Calculated properties

Formula & Space group & Method & Calculated E$_{gap}$ [eV] \\
\hline
WMoS2Te2 & P3m1 & HSE06@PBE & 0.90 \\